Computed values

## hydroxylated α-Al2O3(0001), with 15.3 bridging OH per nm², band of the Hf-O stretch of O bonded to two Al and Hf (mixed with the skeletal bend at Al bonded to six O; Al-O stretch of O bonded to two Al and Hf; one mode per cell) at the reacting site after the step O-H* + HfI4 → O-HfI3* + HI, 1.4 nm² cell
r²SCAN+rVV10 results
remark: such values missed their lab check in r2SCAN+rVV10; the product may have lower forms
harmonic wavenumber: 771 1/cm
harmonic wavenumber after deuteration (H → D): 769 1/cm

## α-cristobalite SiO₂(101) at a coverage of 4.9 NH₂ nm⁻², band of the rock of CH3 bonded to Si (the 2nd highest in wavenumber of 3 such; 2 modes per cell) at the reacting site after the step N-H* + SiMe3(NMe2) → N-SiMe3* + HNMe2, 1.6 nm² per periodic cell
PBEsol results
remark: such values missed their lab check in r2SCAN+rVV10; one of several forms of this termination; the product may have lower forms
intensity-weighted harmonic frequency ΣI_iω_i/ΣI_i: 750 1/cm

## hydrogen-terminated silicon (100)-(2×1) with one hydrogen atom at each end of every dimer, band of the rock of CH3 bonded to C (mixed with the C-C stretch of CH2 bonded to C and Si; C-C stretch of CH3 bonded to C; the higher in wavenumber of 2 such; one mode per cell) at the reacting site after the step Si-H* + Si(nPr)(OMe)3 → Si-Si(nPr)(OMe)2* + MeOH, 1.2 nm² per periodic cell
PBEsol results
remark: the product may have lower forms
harmonic wavenumber: 887 1/cm

## β-Si3N4(0001) with 6.0 NH2 and 6.0 NH per nm², band of the umbrella of CH3 bonded to N (6 modes per cell) at the reacting site after the step N-H* + Hf(NMe2)4 → N-Hf(NMe2)3* + HNMe2, 1.5 nm² cell
r²SCAN+rVV10 results
remark: such values missed their lab check in r2SCAN+rVV10; the product may have lower forms
intensity-weighted harmonic frequency ΣI_iω_i/ΣI_i: 1435 1/cm
harmonic wavenumber after deuteration (H → D): 1078 1/cm

## (-111) facet of monoclinic HfO₂ hydroxylated to 2.3 terminal and 2.3 bridging OH sites per nm², band of the bend of OH bonded to two Hf (the higher in wavenumber of 2 such; one mode per cell) at the reacting site before the step Mo(CO)6 → Mo(CO)5* + CO, 1.3 nm² per periodic cell
r²SCAN+rVV10 results
remark: such values missed their lab check in r2SCAN+rVV10
harmonic wavenumber: 1088 1/cm
harmonic wavenumber after deuteration (H → D): 789 1/cm